{"formula": "gallium monophosphide", "case": "Hf_Ga center, charge 0, spin 1/2, about D2 symmetry, nucleus: Ga with 4 P at 2.35 to 2.36 Å, 3.9 Å from the atom with the most spin, mean of 4 alike, the lower in isotropic coupling's size of 2 such", "xc": "DD-PBE0 on HSE06 geometries", "remark": "the isotropic part lacks core polarization", "isotropic hf interaction constant a of ⁶⁹Ga [MHz]": 21.4, "⁶⁹Ga anisotropic hyperfine parameter b (A∥ = a + 2b) [MHz]": 0.31}
{"formula": "gallium mononitride", "case": "Li_Ga-Sn_Ga pair, charge 0, spin 1/2, about C1 symmetry, nucleus: Ga with 4 N at 1.92 to 1.95 Å, 1.95 Å from the atom with the most spin", "xc": "PBEsol on HSE06 geometries", "remark": "the isotropic part lacks core polarization", "isotropic hf interaction constant a of ⁶⁹Ga [MHz]": -68.8, "⁶⁹Ga anisotropic hyperfine parameter b (A∥ = a + 2b) [MHz]": 2.49}
{"formula": "gallium monoarsenide", "case": "Cr_Ga center, charge 0, spin 3/2, about C3v symmetry, nucleus: Ga with 4 As at 2.45 to 2.47 Å, 3.99 Å from the atom with the most spin, mean of 6 alike", "xc": "r2SCAN on HSE06 geometries", "remark": "the isotropic part lacks core polarization; in a test radical the isotropic part was over 25% off the all-electron value", "isotropic hf interaction constant a of ⁶⁹Ga [MHz]": 25.4, "⁶⁹Ga anisotropic hyperfine parameter b (A∥ = a + 2b) [MHz]": 0.21}
{"formula": "β-gallia", "case": "C_O-V_O pair, charge -1, spin 1/2, on the O site with 3 Ga at a mean 1.91 Å and the O site with 4 Ga at a mean 2.01 Å, about Cs symmetry, nucleus: Ga with 3 O at 1.86 to 1.89 Å, with the most spin", "xc": "hybrid DFT (HSE06)", "remark": "this charge is never the stable one; the isotropic part lacks core polarization", "isotropic hf interaction constant a of ⁶⁹Ga [MHz]": 3193, "⁶⁹Ga anisotropic hyperfine parameter b (A∥ = a + 2b) [MHz]": 86.4}
{"formula": "magnesium monoxide", "case": "Ga_Mg-Ti_Mg pair, charge 0, spin 1/2, about C2v symmetry, nucleus: Ga with 4 O at 2.08 to 2.24 Å, part of the defect, 2.62 Å from the atom with the most spin", "xc": "hybrid DFT (HSE06)", "remark": "this charge is never the stable one; the isotropic part lacks core polarization", "isotropic hf interaction constant a of ⁶⁹Ga [MHz]": -1555, "⁶⁹Ga anisotropic hyperfine parameter b (A∥ = a + 2b) [MHz]": 3.11}
{"formula": "α-aluminium oxide", "sg": "R-3c", "case": "Ga_Al-N_O pair, charge +2, spin 1/2, about C1 symmetry, nucleus: Ga with 5 O at 1.82 to 2.13 Å, part of the defect, 2.64 Å from the atom with the most spin", "xc": "PBEsol on HSE06 geometries", "remark": "the isotropic part lacks core polarization", "isotropic hf interaction constant a of ⁶⁹Ga [MHz]": -25.4, "⁶⁹Ga anisotropic hyperfine parameter b (A∥ = a + 2b) [MHz]": 2.02}